r²SCAN gives hydrogen interstitial near the heterointerface of an amorphous ZrO2 film on amorphous Al2O3 (z = 0.3 Å into a-Al2O3 (z = 0 at interface 2), nearest bonded atoms 1 O at q = +1 and 2 Zr at q = -1) (remark: one site in one model; one charge is only metastable; the H stays a proton, with its electrons on the stack's own atoms; its depth differs with its charge; the same calculation in HSE06 missed its lab check) a thermodynamic charge-state transition energy (+1/0) measured from the valence band top of amorphous ZrO2 of 4.51 eV.